Computed values

DFT (PBE) predicts that AgCu2Ni in F-43m has a near-Fermi-level density of states (DOS, window half-width ≈ 0.2 eV) of 0.463 states/eV per atom and a Fermi velocity averaged over the Fermi surface of 5.719 10⁵ m/s.
DFT (PBEsol) gives Hf3MoN2 in Imm2 a near-Fermi-level density of states (DOS, window half-width ≈ 0.2 eV) of 0.513 states/eV per atom.
DFT (PBEsol) gives RuMoN2 in R-3m (at 4 GPa) a near-Fermi-level density of states (DOS, window half-width ≈ 0.2 eV) of 0.662 states/eV per atom and a Fermi velocity averaged over the Fermi surface of 4.814 10⁵ m/s.
PW91 predicts that η-Cu2In in P63/mmc (at 10 GPa) has a near-Fermi-level density of states (DOS, window half-width ≈ 0.2 eV) of 0.162 states/eV per atom.
GFN1-xTB (tight binding) predicts that SnGe7 in Amm2 (-2% uniaxial strain along [100]) has a near-Fermi-level density of states (DOS, window half-width ≈ 0.2 eV) of 0.044 states/eV per atom, an E_strained − E_unstrained of 2.703 meV/atom and a σ_uniaxial (tensile > 0) of -1.668 GPa.
SCAN predicts that TaNb2W4Al in P4/mmm (+3.6% biaxial strain in the (110) plane, other dimensions held) has a near-Fermi-level density of states (DOS, window half-width ≈ 0.2 eV) of 0.871 states/eV per atom.
DFT (r2SCAN) predicts that InGa3N3Sb in P3m1 (-0.8% biaxial strain in the (0001) plane) has a near-Fermi-level density of states (DOS, window half-width ≈ 0.2 eV) of 0.118 states/eV per atom.
r2SCAN+rVV10 gives Ti2CSe2 in I4/mmm a near-Fermi-level density of states (DOS, window half-width ≈ 0.2 eV) of 0.389 states/eV per atom.
DFT (PBE) gives HfZrV2Si4 in Pm a near-Fermi-level density of states (DOS, window half-width ≈ 0.2 eV) of 0.669 states/eV per atom.
optB88-vdW gives Th2Ge in I4/mcm a near-Fermi-level density of states (DOS, window half-width ≈ 0.2 eV) of 0.719 states/eV per atom.
DFT (PBE) gives AlSbP2I2 in P2/m a near-Fermi-level density of states (DOS, window half-width ≈ 0.2 eV) of 0.468 states/eV per atom.
DFT (LDA) predicts that TaTi2VSi4 in Pmm2 has a near-Fermi-level density of states (DOS, window half-width ≈ 0.2 eV) of 0.597 states/eV per atom.
LAK predicts that TiMoN2 in R-3m has a near-Fermi-level density of states (DOS, window half-width ≈ 0.2 eV) of 0.484 states/eV per atom and a Fermi velocity averaged over the Fermi surface of 5.525 10⁵ m/s.
DFT (PBEsol) predicts that Mg2Cd2SeTe3 in Pmmm (remark: doubtful) has a near-Fermi-level density of states (DOS, window half-width ≈ 0.2 eV) of 0.186 states/eV per atom.
DFT (PBEsol) predicts that AlVAs2Br2 in I-4m2 (+1% biaxial strain in the (001) plane) (remark: doubtful) has a near-Fermi-level density of states (DOS, window half-width ≈ 0.2 eV) of 0.982 states/eV per atom, an E_strained − E_unstrained of 2.261 meV/atom and an avg. in-plane stress (+ = tension) of 1.470 GPa.
DFT (PBE) predicts that Ga3Al2N2As3 in R3m (-2.25% uniaxial strain along [0001], other dimensions held) has a near-Fermi-level density of states (DOS, window half-width ≈ 0.2 eV) of 0.081 states/eV per atom, an E_strained − E_unstrained of 5.661 meV/atom and a σ_uniaxial (tensile > 0) of -4.418 GPa.
DFT (PBEsol) predicts that a two-dimensional structure of TiSnS2Se2 (on the lattice of HfSnS2Se2) has a near-Fermi-level density of states (DOS, window half-width ≈ 0.2 eV) of 0.287 states/eV per atom.
DFT (LDA) predicts that Mo2RhNiAl4 in R-3m (at 12 GPa) has a near-Fermi-level density of states (DOS, window half-width ≈ 0.2 eV) of 1.002 states/eV per atom.
rev-vdW-DF2 predicts that cubic perovskite PbMoO3 in Pm-3m (at 2 GPa) has a near-Fermi-level density of states (DOS, window half-width ≈ 0.2 eV) of 0.422 states/eV per atom.
PBE+D3(BJ) predicts that Ti3Se2Te4 in P3m1 (+3% uniaxial strain along [11-20]) has a near-Fermi-level density of states (DOS, window half-width ≈ 0.2 eV) of 0.442 states/eV per atom, an E_strained − E_unstrained of 4.957 meV/atom and a σ_uniaxial (tensile > 0) of 2.383 GPa.
DFT (PBEsol) gives Pt2Co2SiTi3 in Pm a near-Fermi-level density of states (DOS, window half-width ≈ 0.2 eV) of 0.587 states/eV per atom.
rSCAN gives Hf2MnNi in P4/mmm a near-Fermi-level density of states (DOS, window half-width ≈ 0.2 eV) of 0.594 states/eV per atom and a Fermi velocity averaged over the Fermi surface of 4.061 10⁵ m/s.
DFT (PBE) predicts that InSb in Immm (-0.5% biaxial strain in the (100) plane) has a near-Fermi-level density of states (DOS, window half-width ≈ 0.2 eV) of 0.417 states/eV per atom, a Fermi velocity averaged over the Fermi surface of 11.71 10⁵ m/s, an E_strained − E_unstrained of 0.469 meV/atom and an avg. in-plane stress (+ = tension) of -0.534 GPa.
DFT (r2SCAN) gives VSi4C5 in Imm2 a near-Fermi-level density of states (DOS, window half-width ≈ 0.2 eV) of 0.224 states/eV per atom, an electron spin polarization in an energy window around EF of 99.49 % and a largest local spin magnetic moment μ_spin of 0.759 μ_B.